Computed values

With the study of a defect (r2SCAN+rVV10, against HSE06's band edges), we obtain for interstitial Zn in monoclinic GaTe in C2/m a defect formation energy (DFE) with EF at the center of the band gap, under defect-favoring growth conditions of 2.00 eV and an interstitial formation energy at mid-gap (elemental reference) of 1.76 eV.
Calculations on Ag on the Mg site in tetragonal MgBeSe₂ in No. 122 with the study of a defect (r2SCAN, against HSE06's band edges, with one trapped carrier's self-interaction removed) yield a defect formation energy (DFE) with EF at the center of the band gap, under defect-favoring growth conditions of -0.10 eV.
With the study of a defect (r2SCAN, against HSE06's band edges, with one trapped carrier's self-interaction removed), we obtain for Sr on the La site in orthorhombic La₂MgO₄ in No. 64 a defect formation energy (DFE) with EF at the center of the band gap, under defect-favoring growth conditions of -0.53 eV.
Calculations on Co on the Si site in tetragonal Cd₂SnSiAs₄ in No. 82 with the study of a defect (r2SCAN+rVV10, against HSE06's band edges) yield a defect formation energy (DFE) with EF at the center of the band gap, under defect-favoring growth conditions of 1.98 eV.
With the study of a defect (r2SCAN+rVV10, against HSE06's band edges), we obtain for a Li interstitial in tetragonal CuIn₃As₂Se₂ in No. 115 a defect formation energy (DFE) with EF at the center of the band gap, under defect-favoring growth conditions of 0.73 eV and an interstitial formation energy at mid-gap (elemental reference) of -1.23 eV.
With the study of a defect (r2SCAN, against HSE06's band edges, with one trapped carrier's self-interaction removed), we obtain for Mg on the Ga site in orthorhombic ZnGaAlO₄ in No. 74 a defect formation energy (DFE) with EF at the center of the band gap, under defect-favoring growth conditions of 0.18 eV.
With the study of a defect (r2SCAN, against HSE06's band edges), we obtain for Ag on the Sn site in chalcopyrite BeSnP₂ a defect formation energy (DFE) with EF at the center of the band gap, under defect-favoring growth conditions of 2.48 eV.
Calculations on a missing Mg atom in tetragonal MgGaAlO₄ in No. 91 with the study of a defect (r2SCAN, against HSE06's band edges, with one trapped carrier's self-interaction removed) yield a defect formation energy (DFE) with EF at the center of the band gap, under defect-favoring growth conditions of 2.44 eV.
Calculations on interstitial As in In2AlSb3 in I-4m2 with the study of a defect (r2SCAN+rVV10, against HSE06's band edges) yield a defect formation energy (DFE) with EF at the center of the band gap, under defect-favoring growth conditions of 2.87 eV and an interstitial formation energy at mid-gap (elemental reference) of 2.14 eV.
With the study of a defect (r2SCAN+rVV10, against HSE06's band edges), we obtain for interstitial Al in galena (PbS) in Fm-3m a defect formation energy (DFE) with EF at the center of the band gap, under defect-favoring growth conditions of 1.19 eV and an interstitial formation energy at mid-gap (elemental reference) of -0.09 eV.
Calculations on interstitial H in Ag2HfTe3 in C2/m with the study of a defect (r2SCAN+rVV10, against HSE06's band edges) yield a defect formation energy (DFE) with EF at the center of the band gap, under defect-favoring growth conditions of 1.51 eV.
With the study of a defect (r2SCAN, against HSE06's band edges), we obtain for a Lu interstitial in tetragonal Ag₆SiO₄(SO₄) in No. 141 a defect formation energy (DFE) with EF at the center of the band gap, under defect-favoring growth conditions of 4.41 eV and an interstitial formation energy at mid-gap (elemental reference) of -4.97 eV.